Compound & Symmetry & Case & Theory & Total magnetic moment change ΔM upon vacancy formation [μB] \\
\hline
Ge5As2Te8 & P-3m1 & V_Ge^× center & r2SCAN+rVV10 & 0.00 \\